Calculated properties

BeMg3SeTe3 (space group Pmm2) by DFT-HSE06 => heat of formation -0.96 eV/atom